Simulation summary

At the HSE06 + spin-orbit coupling level, AgCu<sub>2</sub>NbSe<sub>4</sub> (space group No. 111) shows a S<sub>a</sub> (undoped, 900 K) of 13 μV/K.
According to r2SCAN with HSE06 band edges, a tungsten antisite on the magnesium site (WMg) in Mg<sub>3</sub>WO<sub>6</sub> (space group No. 148) (remark: further charges may be stable) has a (2+/+) defect level above the top of the valence band of 3.72 eV, a (2+/+) defect level below the bottom of the conduction band of 1.09 eV, a (+/0) defect level above the top of the valence band of 4.04 eV, a (+/0) defect level below the bottom of the conduction band of 0.77 eV, a (0/−) defect level above the top of the valence band of 4.56 eV and a (0/−) defect level below the bottom of the conduction band of 0.25 eV.